Computed values

Si2W (space group I4/mmm), isolated 1.82 nm thick (110) slab, 8 atomic layers by RPBE on rescaled r²SCAN geometries (remark: this method missed its lab check on elements' work functions) -> work function Φ 4.14 eV
Ru (space group P6_3/mmc), migration of the boron interstitial, in the fastest direction, along [001], under 1 bar each of B2H6 and H2, as if the solution stayed dilute and no compound formed by PBEsol + harmonic transition-state theory on rescaled r²SCAN geometries and vibrations (remark: the same calculation in r2SCAN missed its lab check on diffusivities) -> base-10 logarithm of the permeability in atoms per meter per second at 100 °C -8.9
the gas-phase dissociation TeMeBr⁻ → TeBr + CH3⁻ by ωB97M-V//ωB97X-D3(BJ) (remark: not checked against measurements) -> energy change on dissociation at 0 K 3.75 eV
wurtzite polymorph of AlN, (0001) film at 0% biaxial strain by r²SCAN+rVV10 (remark: this method missed its lab check) -> high-frequency dielectric constant perpendicular to the c axis 4.19, εzz^∞ (z ∥ c) 4.38
adsorbed O atom on the Ir(111) surface, the most weakly bound atom of an adsorbed layer of 10.3 O atoms/nm² (6 per cell), with the others left on the surface, most stable site by rev-vdW-DF2 -> largest O-induced displacement of a host atom (all O atoms in the cell combined) 0.09 Å, E_strain of the host lattice (whole cell, due to all O atoms) 0.44 eV
ferroelectric orthorhombic HfO2, oxygen-site vacancy neighboring a hafnium-site vacancy, charge -1, spin 1/2, on the O site with 3 Hf at a mean 2.10 Å, about C1 symmetry, nucleus: Hf with 7 O at 2.06 to 2.25 Å, 3.79 Å from the atom with the most spin by r²SCAN on HSE06 geometries (remark: this charge is never the stable one; the electron may be partly the host's own) -> atomic spin population (Voronoi partitioning) 0.003 electrons
α-cristobalite SiO2(101) slab bearing 4.9 single silanols (≡Si-OH) per square nanometer of surface, band of the bend of OH bonded to Si (the 2nd highest in wavenumber of 3 such; one mode per cell) at the reacting site after the step O-H* + SiMe2(NMe2)2 → O-SiMe(NMe2)2* + CH4, 1.6 nm² cell by rev-vdW-DF2 (remark: not checked against measurements; the product may have lower forms) -> absolute IR intensity A per cell (E-field perpendicular to the surface) 5.8 km/mol
a-SiO2 on a-InGaZnO4, O vacancy with added N (charge +4; spin moment 1 μB; 0.4 Å into the amorphous SiO2 from the interface; nearest its centre are N at 0.0 Å, O at 1.1 Å and In at 2.7 Å) in a stack by PBEsol on HSE06 geometries (remark: atoms' shifts narrowly missed their lab check; one small model of the interface; includes a wider rearrangement of the stack; atoms move off their sites; the passivant doesn't stay bonded at the defect) -> initial-state contribution to the defect-induced O 1s binding-energy shift ΔEB of an individual atom 3.1 Å from the defect center (algebraically higher of 2 distinct shifts at that distance) 2.06 eV, defect-induced initial-state O 1s binding-energy shift for one atom 3.2 Å from the defect center (lower-valued of 2 site types at that distance) 0.88 eV, initial-state contribution to the defect-induced O 1s binding-energy shift ΔEB of an individual atom 3.2 Å from the defect center (algebraically higher of 2 distinct shifts at that distance) 1.25 eV, initial-state O 1s BE with the defect minus that without it, for one atom 3.3 Å from the defect center 1.19 eV, initial-state Si 2p BE with the defect minus that without it, for one atom 3.5 Å from the defect center 1.37 eV, initial-state O 1s BE with the defect minus that without it, for one atom 3.6 Å from the defect center 0.82 eV
Al + Co system (two neutral atoms in free space), lowest electronic state found, relative to the separate atoms by scalar-relativistic ωB97M-V (remark: not checked against measurements) -> energy relative to the separated atoms at R = 1.6 Å 2.668 eV, energy relative to the separated atoms at R = 1.8 Å 0.352 eV, energy relative to the separated atoms at R = 2 Å -0.835 eV
diamond cubic Si (space group Fd-3m), lattice vacancy neighboring zinc at a substitutional site, charge -2, spin 1, about C3v symmetry, nucleus: Si with 4 Si at 2.36 to 2.37 Å, 3.99 Å from the atom with the most spin, mean of 3 alike by r²SCAN on HSE06 geometries -> atomic spin population (Voronoi partitioning) 0.024 electrons
pristine Cu(111), tetrakis(dimethylamido)hafnium adsorbed on a full inhibitor layer of diethyl sulfide (bound by Et2S → C4H9S* + ½ H2; 2.7 per nm²), 1.48 nm² cell by transition-state theory on rev-vdW-DF2//r²SCAN+rVV10 (remark: not checked against measurements; with estimated vibrations) -> common logarithm of k_des in s⁻¹ for the molecularly adsorbed species leaving intact at 150 °C 12.8
Mo (space group Im-3m), Mo-site Pt impurity at the screw dislocation (b = 1/2⟨111⟩), Burgers vector 1/2⟨111⟩, line along ⟨111⟩, one defect per 8.1 Å of line by r²SCAN on PBEsol geometries (remark: this method missed its lab check in other metals) -> defect–dislocation binding energy, positive for attraction 1.04 eV
ZrO2:Sr (Pca2₁, 3.12% cation-site substitution, 1.56% of O sites vacant for charge balance), (001) film at -1% biaxial strain, one quasi-random Zr31SrO63 cell by DFT (PBEsol) (remark: not checked against measurements) -> average clamped static dielectric constant 25.5, out-of-plane static relative permittivity of the film, strain-clamped 27.9, mean optical dielectric constant 5.45, low-frequency dielectric constant along [100], the long axis, at constant strain 22.0, ε22^S (static) 26.7, static dielectric constant parallel to the polarization axis c at constant strain 27.9
the aqueous cleavage of the Zr-O bond of Zr(OH)3-OSi(OH)3 (a cluster model of a silicate of Zr) by OH⁻, 3 further explicit waters, etchant at 1 mol/L, hydrolysis by ωB97M-V/SMD//B3LYP-D4 (remark: this method missed its lab check; the metal has fewer neighbors than in many solids, so may react far more easily than its film; the metal may hold too few waters; ωB97M-V's barriers on metals are below measured ones; forms with a further bridge, which can be much lower, were left out) -> in vacuo electronic energy contribution to the free energy of activation at 25 °C 11.2 kJ/mol, solvation part of ΔG_act (continuum model, T = 25 °C) 30.5 kJ/mol, zero-point component ΔE_ZPE of the Gibbs activation energy at 25 °C 1.0 kJ/mol, thermal contribution to the activation enthalpy (excluding zero-point energy) at 25 °C -5.3 kJ/mol, −TΔS contribution to ΔG‡ at 25 °C 10.5 kJ/mol
HfO2:Mg (Pca2₁, 3.12% cation-site substitution, 1.56% of O sites vacant for charge balance), (001) film at +1% biaxial strain, one quasi-random Hf31MgO63 cell by r²SCAN+rVV10 (remark: not checked against measurements) -> average clamped static dielectric constant 21.7, out-of-plane static relative permittivity of the film, strain-clamped 22.3, mean optical dielectric constant 4.65, low-frequency dielectric constant along [100], the long axis, at constant strain 19.1, ε22^S (static) 23.5, static dielectric constant parallel to the polarization axis c at constant strain 22.3
aqueous-phase scission of the silicon–tin bond in SiH2(OH)-SnH3 (a molecular model for SiGeSn) by the HF2⁻ ion, 3 further explicit waters, etchant at 1 mol/L, direct path with no adduct by ωB97M-V/C-PCM//B3LYP-D4 (remark: this method missed its lab check; the change with temperature is unreliable) -> log10 k (Eyring, per bond, k in s⁻¹, 80 °C, 1 M etchant) 2.5
underdense amorphous InGaZnO4 of density 4.75 g/cm³, O atom (bonded to 1 In, 1 Ga and 1 Zn at 1.87 to 2.16 Å), defect-free, quenched sample 1 by r²SCAN with semicore states (remark: such values missed their lab check; a learned potential made the glass) -> C_Q (e²qQ/h) of ¹⁷O -4.37 MHz
Rh(C2H4)2 adsorbed on Al/Rh-terminated RhAl(110) by rev-vdW-DF2 (remark: this method missed its lab check) -> E_form (ref. Rh(s), CH4(g), H2(g)) 3.23 eV
reaction TaCp2* → Ta(cyclo[CCHCHCHCH])(Cp)* + H* on Si-terminated TaSi2(10-12) by rev-vdW-DF2 (remark: this method missed its lab check; the surface itself rearranges) -> transition-state energy relative to the adsorbed reactant 0.35 eV
the gas-phase reaction WOBr3 → WBr3 + O by optB88-vdW//PBE0-D3(BJ) (remark: not checked against measurements) -> ΔHr(T = 298 K) 731.1 kJ/mol
amorphous indium gallium oxide with an atomic In:Ga ratio of 3:1, O atom (bonded to 2 In and 2 Ga; 2.90 Å from the defect) at an O vacancy holding one H (charge +1; as H on metal; the missing O was bonded to 2 In and 1 Ga; nearest metals Ga at 1.8 Å, In at 2.6 Å, In at 2.6 Å, Ga at 2.9 Å and In at 3.6 Å) by r2SCAN meta-GGA (remark: such values missed their lab check; a learned potential made the glass) -> C_Q (e²qQ/h) of ¹⁷O -3.07 MHz, electric field gradient asymmetry parameter 0.14
pristine W(110), Mo(CO)6 adsorbed on a full inhibitor layer of trichloro(propyl)silane (bound by Si(nPr)Cl3 → SiC3H7* + 3 Cl*; 1.3 per nm²), 1.48 nm² cell by rev-vdW-DF2//r²SCAN+rVV10 (remark: not checked against measurements; the adsorbed molecule has taken so much charge that it has all but reacted; the inhibitors move aside, over an unknown barrier) -> adsorption energy for molecular (undissociated) adsorption, negative if favorable -2.93 eV
cuprite (Cu2O), tin at the copper position by r²SCAN with HSE06 band edges (remark: a charge may not be stable) -> lowest stable charge state -1 e
amorphous Al2O3 with 7.2 OH per nm², Mo(CO)6 adsorbed on a full inhibitor layer of bis(dimethylamino)dimethylsilane (bound by SiMe2(NMe2)2 + H* → SiC4H12N* + C2H7N; 1.8 per nm²), less one molecule per cell,, 1.11 nm² cell by r²SCAN+rVV10 (remark: not checked against measurements; one patch of a glass that a learned potential made; the slab has a lower form) -> adsorption energy for molecular (undissociated) adsorption, negative if favorable -0.79 eV